First-principles data

Within DFT-PBEsol, a sheet of Sb3Ga3Se6TeS2 (remark: doubtful: the cell and its end members may not have kept one structure) is found to have a ΔE_mix vs. isostructural 2D SbGaSe2Te and 2D SbGaSe2S of -3.166 meV per atom.